formula	space group	system	functional	remark	solute-vacancy binding energy (positive if they attract) [eV]
Al₃Ru₂	No. 139	Mo diffusion by exchange with a vacancy, Al-site substitutional–vacancy pair, vacancy also on the Al site	DFT-r2SCAN	not checked against measurements	0.23
rhodium aluminide	No. 221	Cd diffusion by exchange with a vacancy, Al-site substitutional–vacancy pair, vacancy also on the Al site	RPBE on r2SCAN geometries	not checked against measurements	-0.03
IrAl	Pm-3m	Co migration by the vacancy mechanism, on Al's site, paired with a vacancy of Al	PBEsol on r2SCAN geometries	not checked against measurements	-0.17
ruthenium monoaluminide	No. 221	Ge diffusion by exchange with a vacancy, initial configuration Ge on Ru site plus V(Ru), ground-state pair has Ge shifted to the Al site	PBEsol on r2SCAN geometries	not checked against measurements; the host rearranges differently round the pair and the lone vacancy	0.60